{"compound": "TiHfLaLiO₆", "space_group": "F-43m, No. 216", "method": "GGA-PBE", "remark": "doubtful", "hole effective mass (harmonic mean over directions) [m₀]": 1.473}
{"compound": "HfZr3Se6S2", "system": "sheet", "method": "HSE06@PBE", "theoretical VBM–CBM gap [eV]": 1.3}
{"compound": "zircon VLuO₄", "system": "uniaxially strained by +1.5% along [001]", "method": "r²SCAN", "conduction-band effective mass [m₀]": 1.18}
{"compound": "Zn₈FeTb₂", "space_group": "P4/mmm, No. 123", "method": "GGA-PBE", "lattice constant a [Å]": 4.259, "c-axis length [Å]": 11.34}
{"compound": "GaAl3O6", "space_group": "R3", "system": "+1.5% uniaxial strain along [0001]", "method": "GGA-PBEsol", "average Poisson strain [%]": -0.290}
{"compound": "TaSi₃C₃Sn", "space_group": "Pmm2, No. 25", "method": "GGA-PBE", "volume [A^3/atom]": 15}
{"compound": "marcasite-type FeP₂", "space_group": "Pnnm, No. 58", "method": "PET-OMat-S (machine-learned potential)", "volume [A^3/atom]": 13}
{"compound": "AlGaS₃", "space_group": "Cm, No. 8", "method": "PBEsol+D3", "remark": "doubtful: it includes the strain energy of another functional's geometry", "formation enthalpy [eV atom⁻¹]": -1.0}
{"compound": "Ti₂PbBaO₆", "space_group": "P4mm, No. 99", "method": "HSE", "theoretical direct gap E_g,dir [eV]": 3.652}
{"compound": "Al₂InB₃N₆", "space_group": "P-6m2, No. 187", "method": "LDA", "N(E) within ~0.4 eV of E_F [states/eV per atom]": 0.056}
{"compound": "ordered Si₀.₅Sn₀.₅", "space_group": "C222, No. 21", "method": "MACE-MPA-0 (machine-learned potential)", "formation enthalpy [eV atom⁻¹]": 0.3}
{"compound": "Cu₃AgTa₂", "space_group": "P3m1, No. 156", "method": "EAM (force field)", "elastic constant C11 [GPa]": 64.74, "elastic constant C12 [GPa]": 216.6, "elastic constant C13 [GPa]": 57.97, "elastic constant C33 [GPa]": 195.9, "elastic constant C44 [GPa]": 13.58}